First-principles data

crystal & symmetry & case & functional & result \\
\hline
monoclinic MnFe$_{3}$P$_{4}$O$_{16}$ & Pm & - & DFT (r2SCAN) & largest spin moment on one atom 4.170 μB \\
Co2InAlO5 & P63/mmc & - & DFT (r2SCAN) & largest spin moment on one atom 2.650 μB \\
tetragonal Ba$_{4}$CaCr$_{5}$O$_{15}$ & P4/m & - & PBE+U & largest spin moment on one atom 2.660 μB \\
VRu2O6 & C2/c & - & DFT (r2SCAN) & largest spin moment on one atom 1.260 μB \\
monoclinic MnNiP$_{2}$S$_{6}$ & C2 & biaxial ε$_{∥}$ = +2.4%, (001) plane & vdW-DF-C09 & largest spin moment on one atom 4.284 μB \\
tetragonal Gd$_{2}$NiGa$_{12}$ & P4/nbm & - & PBE+U & largest spin moment on one atom 6.930 μB \\
tetragonal Hf$_{10}$NiBi$_{5}$ & I422 & - & DFT (PBE) & largest spin moment on one atom 0.000 μB \\
orthorhombic RbPtNiF$_{5}$ & Imma & - & PBE+U & largest spin moment on one atom 1.830 μB \\
orthorhombic AgFeF$_{4}$ & Cmmm & ε = -1.5% along [100], all other strain components zero & DFT (PBEsol) & largest spin moment on one atom 3.953 μB; energy relative to the unstrained cell 1.989 meV/atom; uniaxial stress, positive in tension -2.400 GPa \\
rhombohedral Cs$_{2}$Co$_{3}$SnF$_{12}$ & R$\bar{3}$m & - & DFT (r2SCAN) & largest spin moment on one atom 2.750 μB \\
orthorhombic CaMn$_{2}$PbO$_{6}$ & Amm2 & - & PBE+U & largest spin moment on one atom 3.150 μB \\
monoclinic SrMnTaO$_{5}$ & C2/c & - & PBE+U & largest spin moment on one atom 3.770 μB \\